First-principles data

[LDA] orthorhombic PdSb₂ (Pnnm): density of electronic states g(E) within roughly 0.2 eV on either side of the Fermi level = 0.391 states/eV per atom
[r2SCAN] MgSc3Mn2 (P4/mmm), on the lattice of MgSc3Ru2: density of electronic states g(E) within roughly 0.2 eV on either side of the Fermi level = 1.130 states/eV per atom, spin polarization ratio near the Fermi energy = -40.97 %, largest local magnetic moment (spin contribution) = 3.690 μ_B
[r2SCAN] hexagonal TaTi₃CN₃ (P6̄m2) (remark: doubtful): density of electronic states g(E) within roughly 0.2 eV on either side of the Fermi level = 0.468 states/eV per atom
[HSE06] Hf₂CSn MAX phase: density of electronic states g(E) within roughly 0.2 eV on either side of the Fermi level = 0.285 states/eV per atom
[MS-B86bl] rhombohedral Ge₆SiC (R3m), +1% uniaxial strain along [0001], other dimensions held: density of electronic states g(E) within roughly 0.2 eV on either side of the Fermi level = 0.061 states/eV per atom
[PBEsol] tetragonal LaTiAlGe₂ (I4̄m2) (remark: doubtful: the average over energy may be far from the value at the Fermi level itself, and can even change the other way): density of electronic states g(E) within roughly 0.2 eV on either side of the Fermi level = 0.706 states/eV per atom
[HSE06] tetragonal CaMgPt₂Al (I4̄m2): density of electronic states g(E) within roughly 0.2 eV on either side of the Fermi level = 0.328 states/eV per atom
[r2SCAN] Heusler ZrPd₂In: density of electronic states g(E) within roughly 0.2 eV on either side of the Fermi level = 0.637 states/eV per atom, mean magnitude of the group velocity on the Fermi surface = 4.358 10⁵ m/s
[PBEsol] orthorhombic YRh₂B₂ (Fddd), on the lattice of CaRh2B2: density of electronic states g(E) within roughly 0.2 eV on either side of the Fermi level = 0.444 states/eV per atom
[MS0] trigonal Pt₃Cd₂ (P3̄m1): density of electronic states g(E) within roughly 0.2 eV on either side of the Fermi level = 0.560 states/eV per atom
[PBEsol] rhombohedral Hf₂Mn₃Ir (R3̄m), -1% biaxial strain in the (11-20) plane (remark: not the ground state; doubtful): density of electronic states g(E) within roughly 0.2 eV on either side of the Fermi level = 0.997 states/eV per atom, spin polarization ratio near the Fermi energy = -1.63 %, largest local magnetic moment (spin contribution) = 1.511 μ_B, E(ε) − E(0) = -11.91 meV atom⁻¹, mean in-plane stress (negative in compression) = -3.311 GPa
[r2SCAN] Nd2CuO4-type La₂PdO₄, on the lattice of La2CuO4: density of electronic states g(E) within roughly 0.2 eV on either side of the Fermi level = 0.422 states/eV per atom
[HSE06] tetragonal LaMo₂Si₂C (P4/mmm): density of electronic states g(E) within roughly 0.2 eV on either side of the Fermi level = 0.332 states/eV per atom
[PBEsol] Ni2Cu3 (P-3m1): density of electronic states g(E) within roughly 0.2 eV on either side of the Fermi level = 1.221 states/eV per atom, direction-averaged Drude plasma frequency = 3.416 eV, Drude ħω_p (ab-plane component) = 2.688 eV, c-axis Drude plasma frequency = 4.534 eV, directionally averaged resistivity–mean free path product = 12.39 10⁻¹⁶ Ω m², ρλ figure of merit for basal-plane transport = 13.63 10⁻¹⁶ Ω m²
[rSCAN] orthorhombic Sc₃Se₂S (Immm): density of electronic states g(E) within roughly 0.2 eV on either side of the Fermi level = 0.512 states/eV per atom
[HISS] Sc2Te (I4/mmm), +1.5% biaxial strain in the (001) plane: density of electronic states g(E) within roughly 0.2 eV on either side of the Fermi level = 0.809 states/eV per atom, E(ε) − E(0) = 4.775 meV atom⁻¹, mean in-plane stress (negative in compression) = 2.135 GPa
[PBEsol] tetragonal BaAgZnAs₂ (I4̄m2): density of electronic states g(E) within roughly 0.2 eV on either side of the Fermi level = 0.360 states/eV per atom, Hill-averaged shear modulus GH = 21.15 GPa, Young's modulus (Voigt–Reuss–Hill average) = 56.80 GPa, c11 = 110.0 GPa, c12 = 30.40 GPa, c13 = 49.17 GPa
[MS2] tetragonal CaCu₂AlS₄ (I4̄2m) (remark: doubtful: the average over energy may be far from the value at the Fermi level itself, and can even change the other way): density of electronic states g(E) within roughly 0.2 eV on either side of the Fermi level = 0.383 states/eV per atom
[SG4] cubic Cu₂P (Fm3̄m): density of electronic states g(E) within roughly 0.2 eV on either side of the Fermi level = 0.383 states/eV per atom, mean magnitude of the group velocity on the Fermi surface = 7.885 10⁵ m/s, Hill-averaged shear modulus GH = 52.54 GPa, Young's modulus (Voigt–Reuss–Hill average) = 140.2 GPa, c11 = 197.7 GPa, c12 = 113.2 GPa
[HSE06] hexagonal WTiRh₆ (P6̄m2): density of electronic states g(E) within roughly 0.2 eV on either side of the Fermi level = 0.510 states/eV per atom
[HSE06] Zr2V3Mn (R-3m): density of electronic states g(E) within roughly 0.2 eV on either side of the Fermi level = 0.767 states/eV per atom
[PBEsol] trigonal SrLuZn₂Si₂ (P3̄m1): density of electronic states g(E) within roughly 0.2 eV on either side of the Fermi level = 0.499 states/eV per atom, Hill-averaged shear modulus GH = 46.19 GPa, Young's modulus (Voigt–Reuss–Hill average) = 114.1 GPa, c11 = 163.0 GPa, c12 = 39.19 GPa, c13 = 46.63 GPa
[optB86b-vdW] tetragonal TiTa₂Nb₃ (P4/mmm), -1.5% uniaxial strain along [110]: density of electronic states g(E) within roughly 0.2 eV on either side of the Fermi level = 1.682 states/eV per atom
[r2SCAN+SOC] hexagonal Ti₂S (P6₃/mmc), on the lattice of Zr2S: density of electronic states g(E) within roughly 0.2 eV on either side of the Fermi level = 0.934 states/eV per atom